Calculated properties

Calculations on RhV [Pm-3m] (on the lattice of VCo) with LDA (remark: without LO-TO splitting) yield a highest Γ-point phonon frequency of 172 cm^-1.

With EAM (force field), we obtain for Cu2Ta3 [I4/mmm] a mean atomic volume of 15.8 Å3/atom.